Computed values

Formula, Space group, System, Functional, Remark, Result
TiSi2-type Al2Ru, -, "vanadium substituting for Ru, 1 in 8", M05, "doubtful: the moment doesn't fit the electron count, so bands are partly filled on this k-mesh", calculated energy gap between occupied and unoccupied states 0.000 eV; total spin moment per cell 2.75 μB; largest local magnetic moment (spin contribution) 2.155 μB
Hg7Se3Te4, "Cm, no. 8", -, mBEEF, -, calculated energy gap between occupied and unoccupied states 0.000 eV